DFT (r2SCAN) run on cubic SrLa₂O₄(211) slab (space group Fd3̄m, cubic) (remark: may be polar) finished: surface energy γ = 0.97 J m⁻²
DFT-PBEsol run on tetragonal CaIrSi₂P(110) slab (space group I4mm, tetragonal) finished: surface energy γ = 1.41 J m⁻²
r2SCAN+U run on monoclinic Cu₂Pa₄O₁₁(201̄) slab (space group C2/c, monoclinic) finished: surface energy γ = 0.98 J m⁻²
DFT (r2SCAN) run on hexagonal LiScGe(112̄0) slab (space group P6̄2m, hexagonal) finished: surface energy γ = 1.39 J m⁻²
DFT (r2SCAN) run on Co9Al7 (space group Pm-3m), (221) surface finished: surface energy γ = 2.56 J m⁻²
DFT-PBEsol run on tetragonal Ta₁₃Nb₂(111) slab (space group P4₂/mnm, tetragonal) finished: surface energy γ = 2.80 J m⁻²
DFT (r2SCAN) run on cubic Co₄Be₃Si(100) slab (space group Im3̄m, cubic), ISPIN = 1 finished: surface energy γ = 3.21 J m⁻²
r2SCAN+rVV10 run on orthorhombic Be₃TeSe₂(110) slab (space group Cmc2₁, orthorhombic) finished: surface energy γ = 0.57 J m⁻²